{"compound": "scandium phosphide Sc₃P", "space_group": "Cmcm", "method": "r²SCAN", "Sc 3d PDOS per atom integrated over occupied states": 1.9, "EF-referenced center of mass of the occupied Sc 3d partial DOS [eV]": -1.43, "P 3p PDOS per atom integrated over occupied states": 4.1, "EF-referenced center of mass of the occupied P 3p partial DOS [eV]": -3.80}
{"compound": "VFeIr₂ intermetallic", "space_group": "P4/mmm", "method": "r²SCAN", "V 3d PDOS per atom integrated over occupied states": 3.8, "EF-referenced center of mass of the occupied V 3d partial DOS [eV]": -2.44, "Fe 3d PDOS per atom integrated over occupied states": 6.6, "EF-referenced center of mass of the occupied Fe 3d partial DOS [eV]": -3.13, "Ir 5d PDOS per atom integrated over occupied states": 8.0, "EF-referenced center of mass of the occupied Ir 5d partial DOS [eV]": -3.49}
{"compound": "delafossite TaCuN₂", "space_group": "R3̄m", "method": "r²SCAN", "Cu 3d PDOS per atom integrated over occupied states": 9.6, "occupied Cu 3d band center relative to the valence band maximum [eV]": -1.89, "Ta 5d PDOS per atom integrated over occupied states": 2.6, "occupied Ta 5d band center relative to the valence band maximum [eV]": -4.76, "N 2p PDOS per atom integrated over occupied states": 4.3, "occupied N 2p band center relative to the valence band maximum [eV]": -4.12}
{"compound": "lanthanum magnesium gallium sulfide La₂MgGaS₅", "space_group": "Cmc2₁", "method": "r²SCAN", "La 5d PDOS per atom integrated over occupied states": 1.8, "La 4f PDOS per atom integrated over occupied states": 0.2, "EF-referenced center of mass of the occupied La 4f partial DOS [eV]": -3.51, "Ga 4s PDOS per atom integrated over occupied states": 1.0, "EF-referenced center of mass of the occupied Ga 4s partial DOS [eV]": -9.08, "Ga 4p PDOS per atom integrated over occupied states": 1.7}
{"compound": "FeNi intermetallic", "space_group": "Pmma", "method": "r²SCAN", "Fe 3d PDOS per atom integrated over occupied states": 6.7, "EF-referenced center of mass of the occupied Fe 3d partial DOS [eV]": -3.21, "Ni 3d PDOS per atom integrated over occupied states": 8.8, "EF-referenced center of mass of the occupied Ni 3d partial DOS [eV]": -2.41}
{"compound": "Ce₃As₂N₂", "space_group": "C2/m", "method": "r²SCAN", "Ce 5d PDOS per atom integrated over occupied states": 1.9, "occupied Ce 5d band center relative to the valence band maximum [eV]": -2.71, "Ce 4f PDOS per atom integrated over occupied states": 1.0, "occupied Ce 4f band center relative to the valence band maximum [eV]": -1.24, "As 4s PDOS per atom integrated over occupied states": 1.5, "occupied As 4s band center relative to the valence band maximum [eV]": -9.64}
{"compound": "Sc₅Ni₄Rh intermetallic", "space_group": "P4/mmm", "method": "r²SCAN", "Sc 3d PDOS per atom integrated over occupied states": 1.9, "EF-referenced center of mass of the occupied Sc 3d partial DOS [eV]": -2.30, "Ni 3d PDOS per atom integrated over occupied states": 8.9, "EF-referenced center of mass of the occupied Ni 3d partial DOS [eV]": -2.11, "Rh 4d PDOS per atom integrated over occupied states": 8.4, "EF-referenced center of mass of the occupied Rh 4d partial DOS [eV]": -2.92}
{"compound": "yttrium cobalt germanide Y₁₂Co₆Ge", "space_group": "Im3̄", "method": "r²SCAN", "Y 4d PDOS per atom integrated over occupied states": 2.1, "EF-referenced center of mass of the occupied Y 4d partial DOS [eV]": -1.51, "Co 3d PDOS per atom integrated over occupied states": 7.9, "EF-referenced center of mass of the occupied Co 3d partial DOS [eV]": -1.77, "Ge 4s PDOS per atom integrated over occupied states": 1.5, "EF-referenced center of mass of the occupied Ge 4s partial DOS [eV]": -8.16}
{"compound": "zinc nickel manganese oxide Zn₂NiMn₃O₈", "space_group": "C2/m", "method": "r2SCAN+U", "Zn 3d PDOS per atom integrated over occupied states": 9.9, "occupied Zn 3d band center relative to the valence band maximum [eV]": -6.01, "Ni 3d PDOS per atom integrated over occupied states": 8.2, "occupied Ni 3d band center relative to the valence band maximum [eV]": -3.67, "Mn 3d PDOS per atom integrated over occupied states": 4.9, "occupied Mn 3d band center relative to the valence band maximum [eV]": -4.72}
{"compound": "C3H4N6O2", "space_group": "P21/c", "method": "r2SCAN+rVV10", "N 2p PDOS per atom integrated over occupied states": 2.9, "occupied N 2p band center relative to the valence band maximum [eV]": -4.75}
{"compound": "beryllium iron fluoride Be₂FeF₆", "space_group": "C2/c", "method": "r2SCAN+U", "Fe 3d PDOS per atom integrated over occupied states": 6.1, "occupied Fe 3d band center relative to the valence band maximum [eV]": -3.34, "F 2p PDOS per atom integrated over occupied states": 5.6, "occupied F 2p band center relative to the valence band maximum [eV]": -5.50}
{"compound": "Sr2YAlS5", "space_group": "Cmc21", "method": "r²SCAN", "Y 4d PDOS per atom integrated over occupied states": 1.8, "Al 3p PDOS per atom integrated over occupied states": 1.7, "S 3p PDOS per atom integrated over occupied states": 5.0, "occupied S 3p band center relative to the valence band maximum [eV]": -1.62}
{"compound": "rubidium potassium oxide Rb₁₂KO₇", "space_group": "R3̄", "method": "r2SCAN+rVV10", "Rb 4p PDOS per atom integrated over occupied states": 6.0, "EF-referenced center of mass of the occupied Rb 4p partial DOS [eV]": -11.06, "K 3p PDOS per atom integrated over occupied states": 6.0, "EF-referenced center of mass of the occupied K 3p partial DOS [eV]": -13.50, "O 2p PDOS per atom integrated over occupied states": 5.3, "EF-referenced center of mass of the occupied O 2p partial DOS [eV]": -0.62}
{"compound": "GeVO₄", "space_group": "Cmmm", "method": "r2SCAN+U", "O 2p PDOS per atom integrated over occupied states": 4.9, "occupied O 2p band center relative to the valence band maximum [eV]": -3.77}
{"compound": "scandium manganese iridium boride Sc₂MnIr₅B₂", "space_group": "P4/mbm", "method": "r²SCAN", "B 2p PDOS per atom integrated over occupied states": 2.6, "EF-referenced center of mass of the occupied B 2p partial DOS [eV]": -5.36}
{"compound": "ordered ReTe₁.₅Se₀.₅", "space_group": "P1̄", "method": "r2SCAN+rVV10", "Se 4p PDOS per atom integrated over occupied states": 4.2, "occupied Se 4p band center relative to the valence band maximum [eV]": -4.37}
{"compound": "CsCaInCl6", "space_group": "P312", "method": "r2SCAN+rVV10", "Cs 5p PDOS per atom integrated over occupied states": 6.0, "occupied Cs 5p band center relative to the valence band maximum [eV]": -5.48, "In 5s PDOS per atom integrated over occupied states": 0.8, "occupied In 5s band center relative to the valence band maximum [eV]": -5.48, "In 5p PDOS per atom integrated over occupied states": 1.4, "Cl 3p PDOS per atom integrated over occupied states": 5.6}
{"compound": "KNpTe2", "space_group": "R-3m", "method": "r2SCAN+rVV10", "K 3p PDOS per atom integrated over occupied states": 6.0, "occupied K 3p band center relative to the valence band maximum [eV]": -14.46, "Np 6d PDOS per atom integrated over occupied states": 1.9, "Np 5f PDOS per atom integrated over occupied states": 4.2, "occupied Np 5f band center relative to the valence band maximum [eV]": -0.88, "Te 5s PDOS per atom integrated over occupied states": 1.7}
{"compound": "La2Rh3Pt", "space_group": "R-3m", "method": "r²SCAN", "Pt 5d PDOS per atom integrated over occupied states": 8.8, "EF-referenced center of mass of the occupied Pt 5d partial DOS [eV]": -3.70}
{"compound": "barium indium aluminum fluoride BaInAlF₆", "space_group": "P3m1", "method": "r²SCAN", "Ba 5p PDOS per atom integrated over occupied states": 5.9, "occupied Ba 5p band center relative to the valence band maximum [eV]": -11.85, "In 5s PDOS per atom integrated over occupied states": 1.8, "occupied In 5s band center relative to the valence band maximum [eV]": -1.23, "In 5p PDOS per atom integrated over occupied states": 0.5, "occupied In 5p band center relative to the valence band maximum [eV]": -4.80}
{"compound": "lanthanum palladium germanide La₅Pd₂Ge₅", "space_group": "C2/m", "method": "r²SCAN", "Ge 4s PDOS per atom integrated over occupied states": 1.4, "EF-referenced center of mass of the occupied Ge 4s partial DOS [eV]": -7.94, "Ge 4p PDOS per atom integrated over occupied states": 2.9, "EF-referenced center of mass of the occupied Ge 4p partial DOS [eV]": -1.76}
{"compound": "lanthanum yttrium germanide La₃YGe₂", "space_group": "Immm", "method": "r²SCAN", "La 5d PDOS per atom integrated over occupied states": 2.1, "EF-referenced center of mass of the occupied La 5d partial DOS [eV]": -1.52, "La 4f PDOS per atom integrated over occupied states": 0.1, "EF-referenced center of mass of the occupied La 4f partial DOS [eV]": -1.13, "Y 4d PDOS per atom integrated over occupied states": 2.0, "EF-referenced center of mass of the occupied Y 4d partial DOS [eV]": -1.46}
{"compound": "AlZn₂O₂N", "space_group": "Cmc2₁", "method": "r²SCAN", "Zn 3d PDOS per atom integrated over occupied states": 9.9, "occupied Zn 3d band center relative to the valence band maximum [eV]": -4.75, "Al 3p PDOS per atom integrated over occupied states": 0.8, "occupied Al 3p band center relative to the valence band maximum [eV]": -3.67, "O 2p PDOS per atom integrated over occupied states": 5.3, "occupied O 2p band center relative to the valence band maximum [eV]": -3.48}
{"compound": "CuAl", "space_group": "Cmcm", "method": "r²SCAN", "Cu 3d PDOS per atom integrated over occupied states": 9.7, "EF-referenced center of mass of the occupied Cu 3d partial DOS [eV]": -3.99, "Al 3p PDOS per atom integrated over occupied states": 2.5, "EF-referenced center of mass of the occupied Al 3p partial DOS [eV]": -4.32}